Calculated properties

| Formula | System | Method | Remark | Result |
|---|---|---|---|---|
| H/Co(0001) (1 ML, fcc hollow) | surface Co atom (bonded to 3 H and 9 Co; level with the surface's top heavy atom; one of 16 alike) | r2SCAN ΔSCF on r2SCAN+rVV10 geometries | about the mean of a spin-split line | binding energy offset of the cobalt 2p3/2 photoemission peak from the substrate's own peak -0.05 eV; initial-state component of the Co 2p3/2 binding energy shift with respect to the substrate line 0.10 eV; relaxation contribution to the Co 2p3/2 chemical shift with respect to the substrate peak -0.15 eV |
| CoSi₂(111) (bare, Si-Co-Si termination) | surface Co atom (bonded to H and 7 Si; 0.6 Å below the adsorbate-free surface's top heavy atom) beside reacted HBr (split into Br (on Co and Si) and H (on Co)), coverage 0.91 × 10¹⁴ cm⁻² | PBEsol ΔSCF on r2SCAN+rVV10 geometries | its lab check passed, but had no case like this; other products may be lower | binding energy offset of the cobalt 2p3/2 photoemission peak from the substrate's own peak -0.01 eV |